* gallium nitride, v_N–B_Ga complex, charge +1, C3v symmetry, local vibrational mode: the 4th highest of 5, in a phonon gap: r2SCAN fraction of the mode's kinetic energy localized on the defect's B atom 0.27, fraction of the mode's kinetic energy on an N atom 1.53 Å from the defect's B (largest fraction among 3 such atoms) 0.19, fraction of the mode's kinetic energy on an N atom 1.53 Å from the defect's B (2nd largest fraction among 3 such atoms) 0.18, KE(N)/KE(mode) for N at 1.53 Å from defect B (3rd highest ratio of 3 such atoms) 0.17, vibration angle of the defect's B atom with respect to the c-axis 3 °
* indium phosphide, Si_In–Mg_In complex, charge 0, Cs symmetry, local vibrational mode: the 8th highest of 12 found about its light atoms, in a phonon gap: r2SCAN (remark: further local modes may be missing) kinetic energy fraction of the mode localized on the smaller contributor of the 2 P neighbors at 2.32 Å from the defect Si 0.04
* 4H-silicon carbide, N_i–S_C complex, 4H polytype, charge -1, Cs symmetry, local vibrational mode: the only one: r2SCAN fraction of the mode's kinetic energy localized on the defect's N atom 0.54, largest single-atom fractional contribution to the kinetic energy of the mode among 4 nearby carbon atoms 0.09, fraction of the mode's kinetic energy on a nearby C atom (2nd largest contribution among 4 such atoms) 0.09, fractional contribution of a nearby carbon atom to the kinetic energy of the mode (3rd highest of 4 such contributions) 0.06, fraction of the mode's kinetic energy on a nearby C atom (4th largest contribution among 4 such atoms) 0.06, fraction of the mode's kinetic energy on a Si atom 1.75 Å from the defect's N atom (larger fraction of 2 such atoms) 0.03
* 2H-MoS2 [P63/mmc], F on S's site next to O on S's site, 2H polytype, at the measured lattice, charge -1, Cs symmetry, local vibrational mode: the 4th highest of 4, in a phonon gap: r2SCAN fraction of the mode's kinetic energy localized on the defect's F atom 0.76, vibration angle of the defect's F atom with respect to the c-axis 74 °
* monoclinic ZrO2 [P21/c], La on Zr's site next to N on O's site, charge 0, at a 4-fold site of O, C1 symmetry, local vibrational mode: the only one, mainly a stretch of O-N: r2SCAN (remark: may lie within the host's longitudinal optical band) fraction of the mode's kinetic energy localized on the defect's N atom 0.52, mode kinetic energy fraction on O at 1.51 Å from the defect's N 0.43
* germanium, Sb_Ge–C_Ge complex, at the measured lattice, charge +1, C3v symmetry, local vibrational mode: the 2nd highest of 2: r2SCAN fraction of the mode's kinetic energy localized on the defect's C atom 0.95, angle of the mode eigenvector to a ⟨111⟩ axis at the defect's carbon atom 1 °
* HfZrO4 [Pc], La on Zr's site next to Si on Hf's site, polar orthorhombic phase, Hf and Zr in alternate (001) planes, charge -1, C1 symmetry, local vibrational mode: the 3rd highest of 3: r2SCAN (remark: may lie within the host's longitudinal optical band) fraction of the mode's kinetic energy localized on the defect's Si atom 0.16, mode kinetic energy fraction on O at 1.69 Å from the defect Si atom (higher value of 2 such neighbors) 0.10, mode kinetic energy fraction on O at 1.69 Å from the defect Si atom (lower value of 2 such neighbors) 0.09, mode KE fraction on one nearby O 0.04, mode kinetic energy fraction on O at 1.66 Å from the defect's Si 0.04, mode kinetic energy fraction on O at 1.68 Å from the defect's Si 0.03
* cubic yttrium oxide, O_i–Si_Y complex, charge -1, C1 symmetry, local vibrational mode: the highest of 5 found about its light atoms, mainly a stretch of Si-O: r2SCAN fraction of the mode's kinetic energy localized on the defect's O atom 0.68, fraction of the mode's kinetic energy localized on the defect's Si atom 0.27, angle of the mode eigenvector to a ⟨111⟩ axis at the defect's oxygen atom 7 °